Computed values

We ran r2SCAN+rVV10 on NH3 adsorption complex on hydroxylated α-Al2O3(1-102) (4.1 terminal OH/nm², 4.1 bridging OH/nm²) (adsorbed without dissociation, 0.82/nm²) and found that its d_min(N_ads-Al_surf) is 1.97 angstrom, its N-H(ads)···O hydrogen bond length (shortest, H···O) is 1.82 angstrom and its largest change in N-H bond length on adsorption is 0.015 angstrom.
When CH3CHNCH3 adsorbed on the Al/Ni-terminated NiAl(110) surface is calculated with rev-vdW-DF2, the d_min(N–Al), adsorbate N to surface Al is 2.07 angstrom, the carbon–carbon bond length in the adsorbate is 1.49 angstrom and the d_max(C-N) within the adsorbate is 1.46 angstrom.